Simulation summary

Task: estimate the RPBE//r²SCAN+rVV10 result for the reaction GaBr2* + F* → GaFBr2(g) at the added Ga atom (originally bonded to 6 F) on GaF₃ (01-12) with one GaF₃ unit added (surface unit cell of 2.01 nm²) (remark: not checked against measurements; a state may be metastable).
Answer: etch product desorption energy 0.57 eV

Task: estimate the r²SCAN+rVV10 result for the reaction Al(PEt3)2* + 3 F* → Al vacancy + AlF3(PEt3)2(g) at a top Al atom (originally bonded to 3 O and 3 F) on fluorinated α-Al₂O₃(0001) with 15.3×10¹⁴ F/cm² (surface unit cell of 1.37 nm²) (remark: not checked against measurements; a state may be metastable).
Answer: etch product desorption energy 2.90 eV

Q: What does ωB97M-V//r²SCAN+rVV10 give for the reaction Hf(OH)2* + 2 Cl* → Hf vacancy + HfCl2(OH)2(g) at a top Hf atom (originally bonded to 4 O and 3 Cl) on chlorine-terminated m-HfO₂(-111) with a Cl surface density of 9.2 nm⁻² (surface unit cell of 1.31 nm²) (remark: not checked against measurements; a state may be metastable; includes the strain of a crowded layer; may include a rearrangement of the surface)?
A: The etch product desorption energy is 3.52 eV.

Task: estimate the RPBE//r²SCAN+rVV10 result for the reaction Al(OH)* + 2 F* → Al vacancy + AlF2(OH)(g) at a top Al atom (originally bonded to 6 F) on sixfold-coordinated site on the α-AlF₃ (01-12) surface (surface unit cell of 1.92 nm²) (remark: not checked against measurements).
Answer: etch product desorption energy 3.60 eV

Q: What does ωB97M-V//r²SCAN+rVV10 give for the reaction Cu(TMEDA)* + Cl* → Cu vacancy + CuCl(TMEDA)(g) (TMEDA = tetramethylethylenediamine) at a top Cu atom (originally bonded to 3 Cl) on CuCl(110) facet (surface unit cell of 1.60 nm²) (remark: not checked against measurements; the whole slab distorted, so it may not be the real surface)?
A: The etch product desorption energy is 1.82 eV.

Task: estimate the rev-vdW-DF2//r²SCAN+rVV10 result for the reaction Sc(NH2)2* + F* → Sc vacancy + ScF(NH2)2(g) at a top Sc atom (originally bonded to 5 F) on (100) ScF₃ at the fivefold site (surface unit cell of 1.62 nm²) (remark: not checked against measurements; includes a rearrangement of the surface; the vacancy's form may be peculiar to r2SCAN+rVV10).
Answer: etch product desorption energy 5.41 eV

Task: estimate the RPBE//r²SCAN+rVV10 result for the reaction ZrI2* + 2 F* → Zr vacancy + ZrF2I2(g) at a top Zr atom (originally bonded to 6 F) on (-111) surface of β-ZrF₄ (surface unit cell of 1.80 nm²) (remark: not checked against measurements).
Answer: etch product desorption energy -0.42 eV

Task: estimate the RPBE//r²SCAN+rVV10 result for the reaction Sn(DME)* + 4 F* → Sn vacancy + SnF4(DME)(g) (DME = 1,2-dimethoxyethane) at a top Sn atom (originally bonded to 6 F) on SnF4(001) (1.65 nm² cell) (remark: not checked against measurements).
Answer: etch product desorption energy 1.26 eV

Q: What does r²SCAN+rVV10 give for the reaction Hf(CH3)3* + F* → Hf vacancy + HfF(CH3)3(g) at a top Hf atom (originally bonded to 6 F) on HfF₄(-111) facet (surface unit cell of 1.78 nm²) (remark: not checked against measurements)?
A: The etch product desorption energy is 2.20 eV.

Task: estimate the HSE06-D3(BJ)//r²SCAN+rVV10 result for the reaction Zn(PEt3)* + 2 Cl* → Zn vacancy + ZnCl2(PEt3)(g) at a top Zn atom (originally bonded to 4 Cl) on δ-ZnCl2(100) (1.82 nm² cell) (remark: not checked against measurements).
Answer: etch product desorption energy 2.69 eV

Q: What does HSE06-D3(BJ)//r²SCAN+rVV10 give for the reaction Ca(HCOO)* + F* → Ca vacancy + CaF(HCOO)(g) at a top Ca atom (originally bonded to 7 F) on CaF₂(111) facet (surface unit cell of 1.52 nm²) (remark: not checked against measurements)?
A: The etch product desorption energy is 5.93 eV.

Q: What does HSE06-D3(BJ)//r²SCAN+rVV10 give for the reaction Zn(PMe3)* + 2 F* → ZnF2(PMe3)(g) at the added Zn atom (originally bonded to 5 F) on ZnF₂ (110) with one ZnF₂ unit added (surface unit cell of 1.65 nm²) (remark: not checked against measurements; a state may be metastable)?
A: The etch product desorption energy is 3.07 eV.

Task: estimate the rev-vdW-DF2//r²SCAN+rVV10 result for the reaction Co(C2H5)* + Cl* → CoCl(C2H5)(g) at the added Co atom (originally bonded to 4 Cl) on CoCl2(10-14) with one added CoCl2 unit (1.49 nm² cell) (remark: not checked against measurements; another spin state is close in energy; its electronic state is in doubt).
Answer: etch product desorption energy 2.17 eV

Task: estimate the HSE06-D3(BJ)//r²SCAN+rVV10 result for the reaction In(acnac)2* + F* → In vacancy + InF(acnac)2(g) (acnac = 4-iminopent-2-en-2-olate) at a top In atom (originally bonded to 6 F) on InF₃(01-12) facet (surface unit cell of 1.17 nm²) (remark: not checked against measurements; a state may be metastable; crowded by its periodic images).
Answer: etch product desorption energy 4.21 eV

Q: What does r²SCAN+rVV10 give for the reaction Hf(OCH3)2* + 2 F* → Hf vacancy + HfF2(OCH3)2(g) at a top Hf atom (originally bonded to 6 F; already out on the surface, 6.3 Å from its lattice site) on HfO₂(-111) (monoclinic, fluorinated surface, 18.3 F/nm²) (for a reconstructed variant of the surface, lateral cell area 1.31 nm²) (remark: not checked against measurements; includes a rearrangement of the surface; the surface has many rebuilt forms, and lower ones may exist; the surface is metastable, as it has a lower form)?
A: The etch product desorption energy is 3.22 eV.

Q: What does RPBE//r²SCAN+rVV10 give for the reaction Cr(CH3COO)3* + 3 H* (on O) → Cr vacancy holding 3 H + Cr(CH3COO)3(g) at a top Cr atom (originally bonded to 5 O) on clean Cr₂O₃(01-12) (surface unit cell of 1.32 nm²) (remark: not checked against measurements; a state may be metastable; the last uptake includes an O atom's return to its site)?
A: The etch product desorption energy is 2.65 eV.